Simulation summary

formula & space group & case & theory & smallest-magnitude principal value of the ¹³C hyperfine tensor [MHz] & A(¹³C) principal value (second largest in magnitude) [MHz] & principal ¹³C hyperfine coupling constant of largest magnitude [MHz] & core-polarization contribution to the ¹³C isotropic hyperfine coupling constant [MHz] \\
\hline
C & Fd-3m & B on C's site next to O on C's site, charge -2, spin 1/2, about C1 symmetry, nucleus: C with 4 C at 1.53 to 1.55 Å, 2.33 Å from the atom with the most spin, the lower in isotropic coupling's size of 2 such & hybrid DFT (HSE06) & 37.9 & 38.3 & 48.3 & -2.57 \\
4H-CSi & - & complex formed by oxygen in an interstitial position and magnesium on the silicon site, 4H polytype, charge -1, spin 1/2, on the quasi-cubic site of Si, about Cs symmetry, nucleus: C with 1 O at 1.35 Å, 2 Si at 1.81 Å and 1 Mg at 2.34 Å, with the most spin & hybrid DFT (HSE06) & 9.05 & 12.4 & 207 & -75.2 \\